DFT results

* (110) Co<sub>2</sub>ZnGe surface (P4/mmm), slab thickness = 6.0 Å: DFT (PBEsol) calculated band gap 0.0 eV
* Hf<sub>2</sub>ZrNbS<sub>8</sub> (P3m1), bromine substituting for sulfur (Br<sub>S</sub>) (site 1 of 8), site fraction 1/32: r2SCAN+D3(BJ) lattice parameter a 3.577 Å, lattice constant c 23.55 Å, average distance from the dopant site to its 3 nearest neighbors 2.756 Å, relative variation of the volume per atom 0.311 %
* (010) W<sub>3</sub>Ag surface (Immm), slab thickness = 8.8 Å: r2SCAN meta-GGA work function Φ 5.0 eV
* (311) fcc Ir surface (Fm-3m), slab thickness = 6.9 Å: HSE03 work function Φ 5.3 eV [experiment: Ir (Fm-3m): work function 5.3 eV (polycrystal, Richardson value with fitted prefactor, thermionic emission)]
* (10-10) SrAgIn surface (P-62m), slab thickness = 13.5 Å: HSE06 hybrid DFT DOS within ~0.2 eV of E<sub>F</sub> 0.511 states/eV per atom
* Sr<sub>2</sub>Rh<sub>3</sub>CuGa<sub>4</sub> (P-4m2), neutral gallium on the rhodium site (Ga<sub>Rh</sub>) (5-fold site), pure-element reservoirs, 30-atom supercell: HSE06 hybrid DFT (remark: doubtful: it includes the strain energy of another functional's geometry) defect formation energy 1.1 eV
* Nb6PtGa (I4/mmm), (100) surface, 11.9 Å film: PET-MAD-S 1.6 (machine-learned potential) surface energy σ 2.2 J/m^2
* L12 TaCo<sub>3</sub>, antimony substituting for tantalum (Sb<sub>Ta</sub>), site fraction 1/8: r2SCAN+SOC ΔE<sub>sub</sub> 1.6 eV
* WMo<sub>2</sub>S<sub>5</sub>Te (P3m1), arsenic substituting for tellurium (As<sub>Te</sub>), site fraction 1/7: rVV10 (remark: doubtful: the moment doesn't fit the electron count, so bands are partly filled on this k-mesh) total magnetic moment per cell 0.550 Bohr magnetons, largest on-site spin moment 0.035 Bohr magnetons
* (010) CuSnBiTe<sub>3</sub> surface (P2<sub>1</sub>/m), slab thickness = 8.5 Å: PET-MAD-S 1.6 (machine-learned potential) surface energy σ 0.2 J/m^2
* SrPbTeO<sub>6</sub> (P312), neutral oxygen vacancy defect (v<sub>O</sub>), 27-atom supercell: GW (G₀W₀@PBEsol) calculated largest energy gap near the Fermi level 3.124 eV, calculated HOMO-LUMO energy gap ΔE<sub>HL</sub> 3.124 eV
* (11-20) Nb<sub>2</sub>Ru surface (P-3m1), slab thickness = 9.0 Å: DFT (PBEsol) work function Φ 4.5 eV